compound & case & functional & remark & nuclear quadrupole coupling constant C_Q of ²H [MHz] & quadrupole asymmetry parameter η \\
\hline
amorphous phase of InGaZnO4 (270 K/ps quench) & H atom (neighbours Ga at 1.62 Å (which has 3 O), In at 1.92 Å (4 O); nearest O at 2.53 and 2.53 Å) at an O vacancy holding one H (charge -1; as H on metal; the missing O was bonded to 1 In, 1 Ga and 2 Zn; nearest metals Zn at 1.7 Å, Zn at 1.8 Å, Ga at 1.8 Å, In at 2.6 Å and Zn at 3.3 Å) & LAK on r2SCAN geometries & such values missed their lab check, which had only other elements; a learned potential made the glass; it may ionize in a larger cell; metals trap two of the electrons, and in HSE06 such forms are almost never as stable as charge +1 & 0.095 & 0.10 \\